Calculated properties

amorphous-phase In2O3, In atom (bonded to 5 O; to 6 O without the defect; 2.17 Å from the defect) at an O vacancy holding one H (charge +1; as H on metal; the missing O was bonded to 3 In; nearest metals In at 2.1 Å, In at 2.2 Å, In at 2.3 Å, In at 3.1 Å and In at 3.2 Å) by HSE06 on r²SCAN geometries (remark: such values missed their lab check, which had only other elements; a learned potential made the glass) -> quadrupole coupling C_Q of ¹¹⁵In -250 MHz
a (110) superlattice of perovskite SrTiO3 and SrSnO3, 1 and 1 cation planes in turn, stress-free, space group P21 by r²SCAN+rVV10 (remark: not checked against measurements) -> share of O in the valence band edge 0.97, share of Ti in the conduction band edge 0.82, share of O in the conduction band edge 0.14
Si(110), with one H on each top Si atom, then modified (H replaced by F: 0.8 per nm²), recoil ejection of F from the surface, kick along the outward normal to the F atom, which has 1 F-Si bond to the surface and is outermost, 1.25 nm² cell at 0 K, one trajectory after a recoil of 7.016 eV by r²SCAN molecular dynamics -> force pulling the F back (at 6.61 fs) 3.54 eV/Å, force pulling the F back (at 14.26 fs) 2.96 eV/Å, force pulling the F back (at 23.14 fs) 2.29 eV/Å, force pulling the F back (at 33.64 fs) 1.35 eV/Å, force pulling the F back (at 45.64 fs) 0.76 eV/Å, force pulling the F back (at 60.64 fs) 0.43 eV/Å
[TaO(OH)4(H2O)]⁻ + C6H6O = [Ta(C6H5O)(OH)5]⁻ + H2O (aqueous), ligand, in any protonation state: phenolate by PBE0-D3(BJ)/SMD//B3LYP-D4 with 12 explicit outer waters (remark: not checked against measurements, and ωB97M-V/SMD's mean absolute error on binding constants is 2.5 log units) -> log10 of the equilibrium constant at 25 °C 3.0
a-InZnO (In:Zn = 1:5), O atom (bonded to 4 Zn; 3.76 Å from the defect) at interstitial H (charge +1; as a hydroxyl; nearest metals Zn at 2.2 Å, Zn at 2.4 Å, Zn at 2.4 Å, Zn at 2.7 Å and In at 2.7 Å) by HSE06 on r²SCAN geometries (remark: such values missed their lab check; a learned potential made the glass; includes a lasting rearrangement of the glass) -> quadrupole coupling C_Q of ¹⁷O 1.82 MHz
AlN(10-10) fully covered with Al–NH2 and N–H groups (one adsorbate per top-layer Al or N), band of the antisymmetric N-H stretch of NH2 bonded to Hf (2 modes per cell) at the reacting site before the step N-H* + N-Hf(NH2)3* → (N)2Hf(NH2)2* + NH3 (earlier: HfCl4 binds at N-H and loses Cl as HCl, then NH3 replaces the grafted group's Cl with NH2, releasing HCl (three times)), 0.9 nm² cell by rev-vdW-DF2 (remark: not checked against measurements) -> infrared intensity (per cell, field normal to the surface) 2.6 km/mol
tin cluster (n = 3) on a bare WC(0001) substrate with an tungsten-terminated surface, lowest flat-lying form by r²SCAN+rVV10 -> shortest Sn-Sn distance within the cluster 3.07 Å, shortest distance to a surface W atom 2.85 Å, net Bader charge on the cluster -0.25 e, net Hirshfeld spin moment on the cluster 0.0 μB, adhesion energy against the free cluster frozen in this shape (positive if bound) 8.63 eV
Ge(100)-(2×1), with one H on each dimer atom, etch step F2(g) → F (on a further Ge) + F (on the site's own Ge), with none of the surface's bonds parted, though Ge-Ge is stretched to 3.0 Å (the first reaction of F2 near the Ge-Ge back bond of (*Ge)2GeF2; once the site has reacted with 1 HF), 1.28 nm² cell by HSE06-D3(BJ)//r²SCAN+rVV10 (remark: its k-points omit Γ, so the gap may be too wide) -> calculated gap of the thin slab with its surface states (before the step) 1.83 eV, highest occupied level of the slab (before the step, relative to vacuum) -5.45 eV, lowest unoccupied level of the slab (before the step, relative to vacuum) -3.62 eV